Simulation summary

When ZrNi$_3$Si$_2$ (space group C2/m, no. 12) is calculated with HSE06, the heat of formation is -0.79 eV/atom.

We ran PBEsol on MoGa$_2$SbO$_8$ (space group Cmmm, no. 65) (remark: not the ground state) and found that its heat of formation is -1.84 eV/atom.